Computed values

Rb3KHg2Pb2 (Pm) by GGA-PBEsol → atomic volume 40.5 A^3/atom
B2 HfNi by r²SCAN → atomic volume 15.7 A^3/atom
In₄AgNi₇ (Imm2), external pressure of 2.5 GPa by GGA-PBEsol → atomic volume 13.9 A^3/atom
AuPd₈Ge₂ (C2/m) by r²SCAN → atomic volume 15.3 A^3/atom